r2SCAN + transition-state theory with a kT/h prefactor gives a carbon dangling bond back-bonded to three silicon atoms near the interface of SiO$_{2}$ on the polar basal faces of 4H-SiC (model #3) (0.7 Å into the 4H-SiC from interface 2, the C face, (000-1), of 4H-SiC against SiO2, total charge +1, reaction: C-H → bare C + H in a nearby bond) (remark: one path at one site in one model; the bonds that change differ from those named; the products have a lower arrangement; the same calculation in HSE06 missed its lab check) a log10(k$_{rev}$/s⁻¹) with zero-point energy correction at 125 °C of 5.2 and a log10(k$_{rev}$/s⁻¹) with zero-point energy correction at 400 °C of 8.6. r2SCAN + transition-state theory with a kT/h prefactor gives a Si dangling bond (backed by two Si and one O) near the interface of HfO2/SiO2 on Si(001) (model 2) (0.5 Å into the Si from interface 1, the upper (001) face of Si against SiO2, total charge -1, reaction: Si-H + H in a bond of the channel → bare Si + H2) (remark: one path at one site in one model; the bonds that change differ from those named; an end point may not be fully relaxed; the products have a lower arrangement; the same calculation in HSE06 missed its lab check) a log10(k$_{rev}$/s⁻¹) with zero-point energy correction at 125 °C of 1.4 and a log10(k$_{rev}$/s⁻¹) with zero-point energy correction at 400 °C of 6.3. RPBE + transition-state theory with a kT/h prefactor predicts that a Ge dangling bond (backed by two Si and one Ge) near the interface of SiO2 on relaxed Si0.25Ge0.75(001) (0.9 Å into the Si0.25Ge0.75 from interface 1, total charge 0, reaction: Ge• + HF → Ge-F + H) (remark: one path at one site in one model; the released atom ends up bonded, not free; an end point may not be fully relaxed; the products have a lower arrangement; not checked against measurements) has a log10(k$_{rev}$/s⁻¹) with zero-point energy correction at 125 °C of 3.6 and a log10(k$_{rev}$/s⁻¹) with zero-point energy correction at 400 °C of 7.6. HSE06 + transition-state theory with a kT/h prefactor predicts that a regular Si-Si bond site near the interface in model 3 of the SiO$_{2}$/Si(001) stack (1.6 Å into the Si from interface 1, total charge 0, reaction: Si-Si + H2S → Si-SH + H-Si) (remark: one path at one site in one model; an end point may not be fully relaxed; more than one step, with one saddle converged; the products have a lower arrangement; not checked against measurements) has a log10(k$_{rev}$/s⁻¹) with zero-point energy correction at 125 °C of -0.5 and a log10(k$_{rev}$/s⁻¹) with zero-point energy correction at 400 °C of 5.2. HISS + transition-state theory with a kT/h prefactor predicts that a Si dangling bond backed by two Si and one Ge near the SiO$_{2}$/Si$_{0.75}$Ge$_{0.25}$(110) interface, with the Si$_{0.75}$Ge$_{0.25}$ strained to Si (0.8 Å into the Si0.75Ge0.25 from interface 2, total charge +1, reaction: Si-H + H on an anion → bare Si + H2) (remark: one path at one site in one model; the H2 is bound to the site; the same calculation in HSE06 missed its lab check) has a log10(k$_{rev}$/s⁻¹) with zero-point energy correction at 125 °C of 9.8 and a log10(k$_{rev}$/s⁻¹) with zero-point energy correction at 400 °C of 11.3. r2SCAN+rVV10 + transition-state theory with a kT/h prefactor predicts that a Ge DB backed by three Ge atoms near the Ge(001)/GeO$_{2}$ interface (1.5 Å into the Ge from interface 2, total charge 0, reaction: Ge-H + H2O → Ge-OH + H2) (remark: one path at one site in one model; the products have a lower arrangement; not checked against measurements) has a log10(k$_{rev}$/s⁻¹) with zero-point energy correction at 125 °C of -5.7 and a log10(k$_{rev}$/s⁻¹) with zero-point energy correction at 400 °C of 2.1. RPBE + transition-state theory with a kT/h prefactor gives O vacancy in the vicinity of the a-SiO$_{2}$/a-Al$_{2}$O$_{3}$ interface (0.9 Å into the amorphous SiO2 from interface 1, total charge 0, reaction: Si-Si + a free H atom → Si• + H-Si, or a bridge of H) (remark: one path at one site in one model; not checked against measurements) a log10(k$_{rev}$/s⁻¹) with zero-point energy correction at 125 °C of 9.9 and a log10(k$_{rev}$/s⁻¹) with zero-point energy correction at 400 °C of 11.4.